crystal; symmetry; case; functional; result
SrPd5; P6/mmm; neutral O interstitial, 36-atom cell; vdW-DF-cx; near-Fermi-level density of states (DOS, window half-width ≈ 0.4 eV) 0.817 states/eV per atom
AlBN₂; R3m, #160; -; HSE06@PBE; calculated Eg 4.47 eV